{"formula": "simple cubic Po", "xc": "WC", "bulk modulus [GPa]": 52}
{"formula": "In5RhSc", "sg": "P4/mmm, #123", "case": "neutral interstitial hydrogen (H_i), supercell of 28 atoms", "xc": "r2SCAN meta-GGA", "largest shift of a host atom [Å]": 0.175}
{"formula": "Ni2BaSi", "sg": "R-3m, #166", "case": "(10-10) facet, slab thickness = 11.6 Å", "xc": "HSE06 hybrid DFT", "density of states within about 0.2 eV of the Fermi level [states/eV per atom]": 0.463}
{"formula": "GaZn2Rh4Ti", "sg": "P4/mmm, #123", "xc": "r2SCAN meta-GGA", "density of states within about 0.4 eV of the Fermi level [states/eV per atom]": 0.239}
{"formula": "LiCl", "sg": "F-43m, #216", "case": "(110) facet, slab thickness = 3.8 Å", "xc": "HSE06 hybrid DFT", "ionization energy [eV]": 8.8}
{"formula": "RuNbZrC", "sg": "P-6m2, #187", "case": "(11-20) facet, slab thickness = 4.7 Å", "xc": "HSE12s", "calculated band gap [eV]": 0.0}
{"formula": "CsPo", "sg": "P63/mmc", "case": "(11-20) surface, 12.4 Å film", "xc": "r2SCAN+rVV10", "remark": "doubtful", "work function [eV]": 3.0}
{"formula": "CoFe2Mn2", "sg": "R3m, #160", "case": "(11-20) facet, slab thickness = 7.3 Å", "xc": "MEAM (force field)", "surface energy [J/m²]": 1.9}
{"formula": "HCoOCl", "sg": "P6_3mc, #186", "xc": "HSE06 hybrid DFT", "volume [Å³ per atom]": 13}
{"formula": "Pt2Ni3Rh3Ag", "sg": "Cm, #8", "xc": "MS-B86bl", "remark": "doubtful: it includes the strain energy of another functional's geometry", "formation energy [eV per atom]": 0.1}
{"formula": "WCo", "sg": "P63/mmc", "case": "Ir substituting for Co, 1 in 18", "xc": "r2SCAN meta-GGA", "density of states within about 0.4 eV of the Fermi level [states/eV per atom]": 0.825}
{"formula": "Sn3AuSb", "sg": "P2_1/c, #14", "case": "(100) facet, slab thickness = 9.6 Å", "xc": "WC", "calculated band gap [eV]": 0.0}